Calculated properties

amorphous phase of InGaZnO₄ (3 K/ps quench), H atom (of a hydroxyl; nearest O at 0.984 and 1.66 Å; its O has Zn at 1.95 Å (which has 4 O), In at 2.17 Å (4 O)) at interstitial H (charge -1; as a hydroxyl; nearest metals Ga at 2.5 Å, Zn at 2.5 Å, In at 2.6 Å, In at 2.6 Å and Zn at 3.3 Å)
functional: HSE06 on r²SCAN geometries
remark: such values missed their lab check, which had only other elements; a learned potential made the glass; it may ionize in a larger cell; metals trap two of the electrons, and in HSE06 such forms are almost never as stable as charge +1
²H quadrupole coupling constant C_Q: 0.230 MHz
η (EFG): 0.04

OH-terminated amorphous Al₂O₃ (7.2 OH nm⁻²), trimethoxy(phenyl)silane adsorbed, lateral cell area: 2.22 nm²
functional: HSE06-D3(BJ)//r²SCAN+rVV10
remark: not checked against measurements; one patch of a glass that a learned potential made; the slab has a lower form
energy of molecular adsorption, with negative values meaning bound: -1.70 eV

gas-phase ion-pair formation e⁻ + InCl2(dmp) → InCl(dmp)⁺ + Cl⁻ + e⁻, dmp: 3-dimethylaminopropyl
functional: B2GP-PLYP-D3(BJ)//ωB97X-D3(BJ)
remark: not checked against measurements
minimum energy thermochemically required for the reaction at 0 K: 6.49 eV

fragmentation of adsorbed Mo(PF₃)₂ into Mo(PF₃) and PF₃ adspecies on Si-terminated t-MoSi₂(112)
functional: harmonic transition-state theory on RPBE//rev-vdW-DF2
log10 of the forward rate coefficient in s⁻¹ at 200 °C: -0.9
log10 of the forward rate coefficient in s⁻¹ at 300 °C: 1.6
log10 of the forward rate coefficient in s⁻¹ at 400 °C: 3.4
log10 k_b (s⁻¹ per site, unit coverages) at 300 °C: 13.1